First-principles data

According to HSE06, KCuIrBr6 in C2, no. 5 has a calculated band gap of 1.40 eV.
At the HSE06 level, Cs2BeGeO4 in Fddd shows a calculated band gap of 5.57 eV.
At the HSE06 level, RbTlPaCl6 in P-31c, no. 163 shows a calculated band gap of 3.34 eV.
According to HSE06, Ba2AlIr3O12 in R-3m has a calculated band gap of 0.71 eV.
At the r2SCAN level, Ca11Mn2N10 in Cm shows a calculated band gap of 0.40 eV.
According to HSE06, Mg14FeCrO16 in Pmmm, no. 47 has a calculated band gap of 2.63 eV.
According to r²SCAN+rVV10, LiAgIn2Se4 in I-4, no. 82 has a calculated band gap of 1.27 eV.
At the HSE06 level, Na2CdPuSe4 in P2/m, no. 10 shows a calculated band gap of 1.03 eV.
According to r2SCAN, Mg2Au3Ga in P-3m1, no. 164 has a calculated band gap of 0.00 eV.
At the HSE06 level, BaAu2Ge in I-4m2 shows a calculated band gap of 0.00 eV.
According to HSE06, La4PdTe3 in Cmmm, no. 65 has a calculated band gap of 0.00 eV.
At the r2SCAN level, Ca2Rh3O8 in C2/m, no. 12 shows a calculated band gap of 0.34 eV.
According to HSE06, Na2ZnPtO4 in P2/m, no. 10 has a calculated band gap of 2.61 eV.
According to HSE06, YAg2F6 in C2/m, no. 12 has a calculated band gap of 0.86 eV.
According to HSE06, Cs2ThI4Br2 in C2/m, no. 12 has a calculated band gap of 4.09 eV.
According to HSE06, CrMnP in P-62m, no. 189 has a calculated band gap of 0.00 eV.